Simulation summary

Calculations on FeV₂O₆ (C2/m) (absolute temperature 600 K) with r2SCAN+U yield a third-order force as a percentage of the second-order force for classical thermal displacements of 22, a Γ_4ph as a percentage of Γ_total for heat-carrying phonons of 16 and a wave-like tunneling share of κ_L in percent of 25.

With r2SCAN meta-GGA, we obtain for double perovskite La₂MgSnO₆ (absolute temperature 300 K) a third-order force as a percentage of the second-order force for classical thermal displacements of 15, a Γ_4ph as a percentage of Γ_total for heat-carrying phonons of 5 and a wave-like tunneling share of κ_L in percent of 8.

Calculations on HgInAsSe (R3m) (absolute temperature 300 K) with r2SCAN+rVV10 yield a third-order force as a percentage of the second-order force for classical thermal displacements of 22, a Γ_4ph as a percentage of Γ_total for heat-carrying phonons of 38 and a wave-like tunneling share of κ_L in percent of 4.

With r2SCAN meta-GGA, we obtain for Ba2CaMgAl2F14 (C2/c) (at 300 K) a third-order force as a percentage of the second-order force for classical thermal displacements of 17, a Γ_4ph as a percentage of Γ_total for heat-carrying phonons of 9 and a wave-like tunneling share of κ_L in percent of 30.

With r2SCAN meta-GGA, we obtain for RbNa₂AuO₂ (Pnnm) (absolute temperature 300 K) a third-order force as a percentage of the second-order force for classical thermal displacements of 25, a Γ_4ph as a percentage of Γ_total for heat-carrying phonons of 15 and a wave-like tunneling share of κ_L in percent of 9.

With r2SCAN meta-GGA, we obtain for CaZnGe₂O₆ (C2/c) (absolute temperature 300 K) a third-order force as a percentage of the second-order force for classical thermal displacements of 16, a Γ_4ph as a percentage of Γ_total for heat-carrying phonons of 8 and a wave-like tunneling share of κ_L in percent of 8.

With r2SCAN+U, we obtain for TiTaV₂O₆ (P1) (absolute temperature 300 K) a third-order force as a percentage of the second-order force for classical thermal displacements of 18, a Γ_4ph as a percentage of Γ_total for heat-carrying phonons of 3 and a wave-like tunneling share of κ_L in percent of 2.

Calculations on KLa2TaO6 (C2/m) (at 300 K) with r2SCAN meta-GGA yield a third-order force as a percentage of the second-order force for classical thermal displacements of 15, a Γ_4ph as a percentage of Γ_total for heat-carrying phonons of 4 and a wave-like tunneling share of κ_L in percent of 10.